tetragonal Ir2SrGe2 (105) (space group I4/mmm) was studied in r²SCAN+rVV10, where its surface energy σ equals 1.45 J/m².

Within r2SCAN, Heusler AlAu2Sc (211) is found to have a surface energy σ of 1.22 J/m².

Within LDA, orthorhombic AuSc2 (100) (space group Pnma) is found to have a surface energy σ of 1.58 J/m².

The (110) surface of La2SbSe (space group P4/mmm) was studied in r²SCAN+rVV10, where its surface energy σ equals 0.65 J/m².

Within r²SCAN+rVV10, cubic ZnCu2Hf (311) (space group Fm-3m) is found to have a surface energy σ of 2.27 J/m².

Within r2SCAN, the (110) surface of Mg26CoO27 (space group Fm-3m) is found to have a surface energy σ of 1.09 J/m².

The (331) surface of LiIrIn2 (space group Fm-3m) was studied in r2SCAN, where its surface energy σ equals 1.00 J/m².

The (112) surface of Sc2Au3 (space group I4/mmm) was studied in r2SCAN, where its surface energy σ equals 1.32 J/m².

The (001) surface of Ca2MgIr2 (space group Immm) was studied in r2SCAN, where its surface energy σ equals 0.93 J/m².

Within r²SCAN+rVV10, the (211) surface of tetragonal Mo2B (space group I4/mcm) is found to have a surface energy σ of 3.43 J/m².

Within r²SCAN+rVV10, tetragonal In3Zr (101) (space group I4/mmm) is found to have a surface energy σ of 1.30 J/m².

Within r²SCAN+rVV10, orthorhombic RhLaGe2 (130) (space group Cmcm) is found to have a surface energy σ of 1.51 J/m².

The (110) surface of Zn16S15Cl (space group I-43m) (another cut) was studied in r2SCAN, where its surface energy σ equals 0.52 J/m².

orthorhombic In2RhLa (111) (space group Cmcm) was studied in r²SCAN+rVV10, where its surface energy σ equals 1.26 J/m².

cubic AuSc (110) (space group Pm-3m) was studied in r2SCAN, where its surface energy σ equals 1.22 J/m².

tetragonal Mg26AgO27 (001) (space group I4/mmm) was studied in r2SCAN, where its surface energy σ equals 0.96 J/m².

cubic Ga2RhLi (331) (space group Fm-3m) was studied in r²SCAN+rVV10, where its surface energy σ equals 1.30 J/m².

tetragonal Y2SbTe (110) (space group P4/mmm) was studied in r²SCAN+rVV10, where its surface energy σ equals 0.66 J/m².

Within r²SCAN+rVV10, the (10-14) surface of Ba2AuO2Br (space group R-3m) is found to have a surface energy σ of 0.49 J/m².

Within r2SCAN, cubic AlSi31 (110) (space group I-43m) is found to have a surface energy σ of 1.60 J/m².

Within r²SCAN+rVV10, orthorhombic Sn2RhCa (021) (space group Cmcm) is found to have a surface energy σ of 1.00 J/m².

The (321) surface of Zn16OS15 (space group I-43m) was studied in r2SCAN, where its surface energy σ equals 0.81 J/m².

tetragonal CrMg26O27 (001) (space group I4/mmm) (differently terminated) was studied in r2SCAN (remark: may be polar), where its surface energy σ equals 0.98 J/m².

Within r²SCAN+rVV10, orthorhombic OsMo2B2 (010) (space group Pnnm) is found to have a surface energy σ of 3.32 J/m².